Computed values

[r2SCAN+rVV10] O2Pd in P63mc: Bader partial charge averaged over Pd sites = 1.49 e, Bader partial charge averaged over O sites = -0.74 e
[DFT-r2SCAN] Ge2Rh4Y in Pnma: Bader partial charge averaged over Y sites = 1.75 e, Bader partial charge averaged over Rh sites = -0.58 e, Bader partial charge averaged over Ge sites = 0.28 e
[r2SCAN+rVV10] K2CeCu2Se4 in C2/m: Bader partial charge averaged over K sites = 0.80 e, Bader partial charge averaged over Ce sites = 1.80 e, Bader partial charge averaged over Cu sites = 0.37 e, Bader partial charge averaged over Se sites = -1.03 e
[DFT-r2SCAN] ThOs2Si2 in I4/mmm: Bader partial charge averaged over Th sites = 1.93 e, Bader partial charge averaged over Os sites = -1.50 e, Bader partial charge averaged over Si sites = 0.53 e
[DFT-r2SCAN] YMnSn2 in Pbam: Bader partial charge averaged over Y sites = 1.56 e, Bader partial charge averaged over Mn sites = 0.37 e, Bader partial charge averaged over Sn sites = -0.97 e
[DFT-r2SCAN] Ag3Ca2Sr in P4/mmm: Bader partial charge averaged over Sr sites = 1.27 e, Bader partial charge averaged over Ca sites = 1.34 e, Bader partial charge averaged over Ag sites = -1.32 e
[DFT-r2SCAN] Mn4MoV3 in Pmmm: Bader partial charge averaged over V sites = 0.61 e, Bader partial charge averaged over Mo sites = -0.17 e, Bader partial charge averaged over Mn sites = -0.41 e
[r2SCAN+rVV10] C17H15CdNO6 in C2/c: Bader partial charge averaged over N sites = -1.34 e, Bader partial charge averaged over H sites = 0.08 e, Bader partial charge averaged over Cd sites = 1.35 e, Bader partial charge averaged over C sites = 0.36 e, Bader partial charge averaged over O sites = -1.21 e